First-principles data

HISS gives N on O's site near the interface of amorphous SiO2 on amorphous InGaZnO4 (3.0 Å into the amorphous InGaZnO4 from interface 1) (remark: one site in one model; the glass itself may hold the carrier; includes a wider rearrangement of the stack; an unsure charge correction; its depth differs with its charge; the same calculation in HSE06 missed its lab check) a transition level above valence band of amorphous InGaZnO4 (+7/+5) of 0.85 eV.